Simulation summary

[r²SCAN] Al5Pd2 (C2/c, No. 15): nearest-neighbour bond length d(Pd–Al) = 2.52 angstrom
[r2SCAN+U] TlSrCeCl6 (P-31c): nearest-neighbour bond length d(Ce–Cl) = 2.78 angstrom, nearest-neighbour bond length d(Sr–Cl) = 2.90 angstrom, nearest-neighbour bond length d(Tl–Cl) = 3.24 angstrom
[r2SCAN+rVV10] CrCuK2S4 (Fddd, No. 70): nearest-neighbour bond length d(Cr–S) = 2.14 angstrom, nearest-neighbour bond length d(Cu–S) = 2.27 angstrom, nearest-neighbour bond length d(K–S) = 3.24 angstrom
[r2SCAN+rVV10] AuBrI2K (I4/mmm, No. 139): nearest-neighbour bond length d(Au–Br) = 2.45 angstrom, nearest-neighbour bond length d(Au–I) = 2.68 angstrom, nearest-neighbour bond length d(K–I) = 4.01 angstrom
[r²SCAN] Fe2Ga (Pnma, No. 62): nearest-neighbour bond length d(Fe–Ga) = 2.51 angstrom
[r2SCAN+rVV10] CuMgRbSe2 (Cmme, No. 67): nearest-neighbour bond length d(Cu–Se) = 2.26 angstrom, nearest-neighbour bond length d(Mg–Se) = 2.59 angstrom, nearest-neighbour bond length d(Rb–Se) = 3.50 angstrom
[r²SCAN] S3Y4Zn (I4/mmm, No. 139): nearest-neighbour bond length d(Y–S) = 2.77 angstrom, nearest-neighbour bond length d(Y–Zn) = 2.81 angstrom
[r²SCAN] Sm3Tl5 (Cmcm, No. 63): nearest-neighbour bond length d(Sm–Tl) = 3.13 angstrom, shortest Tl–Tl distance = 3.13 angstrom